Simulation summary

| Formula | Space group | System | Theory | Remark | Result |
|---|---|---|---|---|---|
| CaPbTi2O6 (calcium lead titanium oxide) | No. 99 | - | DFT-PBEsol | doubtful | cell parameter along the c axis 8.174 Å |
| ordered Si1.5Ge0.5C | No. 119 | arsenic substituting for germanium, 1 of 5 replaced | DFT (r2SCAN) | doubtful | cell parameter along the c axis 14.47 Å |
| InGaAlP3 (indium gallium aluminum phosphide) | No. 44 | silicon substituting for phosphorus (next to 2 Al and 2 In), 1 of 15 replaced | DFT-PBEsol | doubtful | cell parameter along the c axis 16.97 Å |
| K2PbPCl | No. 65 | - | DFT-PBE | doubtful: the k-mesh, or the interpolation on it, may be too coarse | cell parameter along the c axis 5.235 Å; density ρ 3.375 g/cm3; mean nearest-neighbour distance 2.920 Å |
| TaNbAs2O10 | P4mm | - | DFT-PBE | doubtful | cell parameter along the c axis 4.061 Å |
| C | No. 69 | nitrogen substitutional, 1 of 48 replaced | r2SCAN+rVV10 | doubtful: the cells may differ in a second way, such as a distortion that only some of them made, so their differences needn't come from the stated change | cell parameter along the c axis 6.608 Å; atomic volume change ΔΩ/Ω_0 -1.340 % |
| ordered Cs0.25K0.5Na0.25 | No. 123 | - | DFT-PBEsol | doubtful | cell parameter along the c axis 10.93 Å |
| ordered In0.5Al0.5As0.5Sb0.5 | No. 160 | tin substituting for indium, 1 of 7 replaced | DFT-PBE | doubtful | cell parameter along the c axis 21.55 Å |
| SrCu2O2 (strontium copper oxide) | No. 141 | cobalt substituting for copper, 25% Co substitution | DFT-PBEsol | - | cell parameter along the c axis 9.733 Å; average distance from the impurity site to the 2 nearest atoms 1.780 Å; atomic volume change ΔΩ/Ω_0 0.477 % |
| Mn-Ir-Pt compound Mn6IrPt | No. 187 | copper substituting for manganese (site 2 of 2), +1% equibiaxial strain parallel to (0001), Cu doping level 8.33% | DFT-PBE | doubtful: the cells may be in different spin or electronic states, so their differences needn't come from the stated change | cell parameter along the c axis 4.229 Å; average distance from the impurity site to the 12 nearest atoms 2.636 Å; atomic volume change ΔΩ/Ω_0 5.274 % |
| alpha-MoB2 | P6/mmm | S substituting for B, 1 in 16 | DFT (r2SCAN) | doubtful | cell parameter along the c axis 3.755 Å; average distance from the impurity site to the 3 nearest atoms 2.230 Å |
| Ga2CS | No. 160 | germanium substituting for gallium (3-fold site), 1 of 14 replaced | DFT-PBEsol | - | cell parameter along the c axis 18.37 Å; atomic volume change ΔΩ/Ω_0 -0.472 % |
| ZnSb2O4 | No. 135 | lead substituting for antimony, 1 of 8 replaced | DFT-PBEsol | - | cell parameter along the c axis 6.129 Å; average distance from the impurity site to the 3 nearest atoms 2.251 Å; atomic volume change ΔΩ/Ω_0 -0.024 % |
| TeMoO6 | No. 103 | - | DFT-PBEsol | doubtful | cell parameter along the c axis 7.713 Å |
| chalcopyrite CdSnSb2 | - | +0.75% biaxial strain in the (001) plane | DFT-PBEsol | doubtful | cell parameter along the c axis 12.85 Å |
| ordered Hg0.25Zn0.75S | No. 156 | gold substituting for zinc (site 5 of 6), 16.7% Au substitution | DFT (r2SCAN) | doubtful | cell parameter along the c axis 25.98 Å; average distance from the impurity site to the 4 nearest atoms 2.429 Å |
| ordered W0.5Mo0.5O3 | No. 99 | tantalum substituting for tungsten, 1 of 4 replaced | DFT (r2SCAN) | doubtful | cell parameter along the c axis 4.009 Å |
| Ag2O (silver oxide) | No. 134 | nitrogen substituting for oxygen, -0.8% equibiaxial strain parallel to (001), N doping level 12.5% | DFT-PBEsol | doubtful | cell parameter along the c axis 4.734 Å |
| Li-Pd-Ag-Al compound LiPd4AgAl2 | No. 166 | cadmium substituting for aluminum, 25% Cd substitution | DFT-PBEsol | doubtful | cell parameter along the c axis 21.36 Å |
| ZrTaTe4 (zirconium tantalum telluride) | No. 164 | bromine substituting for tellurium (next to 3 Zr), 25% Br substitution | rev-vdW-DF2 | doubtful | cell parameter along the c axis 13.70 Å |
| ordered InP0.5Sb0.5 | No. 115 | tin substituting for indium, 25% Sn substitution | DFT-PBE | - | cell parameter along the c axis 6.182 Å; average distance from the impurity site to the 4 nearest atoms 2.774 Å; atomic volume change ΔΩ/Ω_0 1.992 % |
| Mn-Co-Pt compound MnCo6Pt | No. 123 | - | DFT-PBEsol | doubtful | cell parameter along the c axis 7.040 Å |
| Ti-Pd-Zn compound TiPdZn2 | No. 123 | - | DFT-PBEsol | doubtful | cell parameter along the c axis 6.403 Å |
| alpha-quartz-type BeF2 | - | sulfur substituting for fluorine, 1 of 18 replaced | DFT (r2SCAN) | doubtful | cell parameter along the c axis 5.280 Å; atomic volume change ΔΩ/Ω_0 8.595 % |
| K2NaCl3 (potassium sodium chloride) | No. 164 | selenium substituting for chlorine (next to 6 K), +1.5% biaxial strain in the (0001) plane (cubic {111}), 8.33% Se substitution | DFT-PBEsol | doubtful | cell parameter along the c axis 10.47 Å |
| LuSF | R-3m | Zr substituting for Lu (next to 6 S), 12.5% Zr | DFT-PBEsol | doubtful | cell parameter along the c axis 24.72 Å |
| VOF | Pmmn | - | PBE+D3(BJ) | doubtful | cell parameter along the c axis 5.605 Å; average interlayer spacing 5.605 Å |
| PbSnSeTe | No. 160 | bromine substituting for tellurium, 1 of 7 replaced | DFT-PBEsol | doubtful: the cells may differ in a second way, such as a distortion that only some of them made, so their differences needn't come from the stated change | cell parameter along the c axis 21.67 Å; atomic volume change ΔΩ/Ω_0 0.314 % |
| HfZr2S5Se | No. 156 | arsenic substituting for selenium, 1 of 4 replaced | PBE+D3(BJ) | doubtful | cell parameter along the c axis 17.35 Å |
| Ge2As2Te5 | No. 164 | antimony substituting for tellurium (next to 6 Ge), 1 of 20 replaced | rev-vdW-DF2 | doubtful | cell parameter along the c axis 16.61 Å |
| Sr2FeO3Cl | P4/nmm | N substituting for O (next to 2 Fe), 16.7% N | DFT-PBEsol | - | cell parameter along the c axis 14.44 Å; average distance from the impurity site to the 2 nearest atoms 1.918 Å; atomic volume change ΔΩ/Ω_0 -0.534 % |
| MgGe5O6 | No. 25 | - | r2SCAN+rVV10 | doubtful | cell parameter along the c axis 4.535 Å |